* Cu2F6Pb [#12]: HSE06 largest unsigned sphere-projected magnetic moment among copper sites 0.82 Bohr magnetons